CdSnO3 (space group R32) / PBEsol / a 5.572 Å / c-axis lattice parameter 14.41 Å